Simulation summary

PET-OMAD-S (machine-learned potential) predicts that InLaSi2 (No. 164) (biaxial ε∥ = -4.5%, (11-20) plane) has an atomic volume of 21.8 Å³ per atom.